Computed values

a regular Si atom (as a self-trapping site) near the interface of SiO2 on the polar faces of 4H-SiC (model 3), 1.9 Å into the amorphous SiO2 from interface 2, the C face, (000-1), of 4H-SiC against SiO2, at a site bonded to 4 O by TASK (remark: one site in one model; shallow levels aren't counted) -> stable charge across the gap of 4H-SiC 0.00 e